Simulation summary

Ni$_2$PdIrSi$_2$ in P4mm, neutral nickel antisite on the palladium site (Ni$_\text{Pd}$), periodic cell with 24 atoms by PBEsol+DMFT → largest paramagnetic-state d-shell local moment at long times 0.051 μB, largest instantaneous d-shell moment m$_{inst}$ 0.969 μB
LaRhNiP2 in Cmme, Al substituting for Ni, 1 in 6 by PBEsol+DMFT → largest paramagnetic-state d-shell local moment at long times 0.184 μB, largest instantaneous d-shell moment m$_{inst}$ 1.225 μB
Hg$_5$Cd$_2$Te$_7$ in I$\bar{4}$m2 by hybrid DFT (HSE06) → computed width of the largest electronic gap close to E$_F$ 0.269 eV, computed energy of the lowest unoccupied state relative to the highest occupied state 0.269 eV
GaZnIrTi in F$\bar{4}$3m, gallium-site tin (Sn$_\text{Ga}$), 1 in every 8 substituted by DFT-PBEsol → ΔE$_{sub}$ 1.06 eV
TiAl3-type Ni$_3$Ta, (100) facet, 3.6 Å thick film by hybrid DFT (HSE06) (remark: doubtful: it includes the strain energy of another functional's geometry) → surface energy σ 2.88 J/m2
Y$_2$TeSe in P4mm, (110) facet, 11.6 Å thick film by LDA+SOC → computed electronic band gap 0.00 eV
ScSr$_2$O$_3$Cl in P4/nmm, (100) facet, 8.1 Å thick film by hybrid DFT (HSE06) → computed minimum direct energy gap 4.720 eV
BaTiO3 in C2221, Sr substituting for Ba (site 1 of 2), 1 in 6 by AM05 (remark: doubtful: it includes the strain energy of another functional's geometry) → ΔE$_{sub}$ 0.11 eV